Calculated properties

| formula | system | method | remark | result |
|---|---|---|---|---|
| m-HfO2 | Sc_Hf defect, charge +1, spin 1, about C1 symmetry, nucleus: O with 3 Hf at 2.05 to 2.20 Å, 4.03 Å from the atom with the most spin | r2SCAN on HSE06 geometries | a lower, rearranged state exists | ¹⁷O quadrupolar coupling constant C_Q -2.29 MHz; integrated spin magnetization in the atom's Voronoi volume 0.120 electrons |
| rutile TiO2 | V_O defect, charge 0, spin 1, about C1 symmetry, nucleus: O with 3 Ti at 1.88 to 1.98 Å, 8.35 Å from the atom with the most spin | DFT-HSE06 | the sign means little, as η is near 1 | ¹⁷O quadrupolar coupling constant C_Q 1.22 MHz; asymmetry parameter of the electric-field-gradient (EFG) tensor 0.97 |